First-principles data

HSE06 gives a neutral Zn monovacancy (VZn) in tetragonal ordered Mg0.5Zn0.5S (space group #122) (32-atom cell, from the pure elements) (remark: doubtful: it includes the strain energy of another functional's geometry) a defect formation enthalpy ΔHf of 5.37 eV.